First-principles data

InLa6Zn(100) (I4/mmm, tetragonal), thickness t = 7.9 Å | HSE06 hybrid DFT (remark: doubtful: it includes the strain energy of another functional's geometry) | surface energy σ 0.68 J/m^2
GaO(001) (P41212, tetragonal), thickness t = 6.7 Å | r2SCAN meta-GGA | surface energy σ 1.72 J/m^2
Y5Ir4Ni (P4/mmm), (110) surface, 9.4 Å film | r2SCAN+rVV10 | surface energy σ 1.62 J/m^2
YCoGe2 (Cmcm), (100) surface, 8.2 Å film | DFT (PBEsol) | surface energy σ 1.51 J/m^2
Hf2CoN2 (I4/mmm), (001) surface, 5.8 Å film | DFT (PBEsol) | surface energy σ 1.65 J/m^2
BaPb3(0001) (R-3m, rhombohedral), thickness t = 5.7 Å | HSE06 hybrid DFT (remark: doubtful: it includes the strain energy of another functional's geometry) | surface energy σ 0.33 J/m^2
ordered SnS0.5Te0.5(010) (Pmc21, orthorhombic), thickness t = 9.2 Å | HISS (remark: doubtful: it includes the strain energy of another functional's geometry) | surface energy σ 0.21 J/m^2
KCd2F5 (Immm), (100) surface, 3.5 Å film | DFT (PBEsol) | surface energy σ 0.31 J/m^2
Ag3Au4In2(001) (C2/m, monoclinic), thickness t = 8.4 Å | PET-MAD-S 1.6 (machine-learned potential) | surface energy σ 0.92 J/m^2
cristobalite-type GeO2(101) (P41212, tetragonal), thickness t = 12.3 Å | DFT (PBEsol) | surface energy σ 0.60 J/m^2
O4SiSr2(010) (Fddd, orthorhombic), thickness t = 7.6 Å | r2SCAN+D3(BJ)-ATM | surface energy σ 1.38 J/m^2
IrPdSi2(010) (Pmc21, orthorhombic), thickness t = 12.1 Å | r2SCAN meta-GGA | surface energy σ 1.97 J/m^2